DFT results

With r2SCAN, we obtain for BiZn<sub>2</sub>VO<sub>6</sub> (P-1) a static ε<sub>r</sub> of 14.8.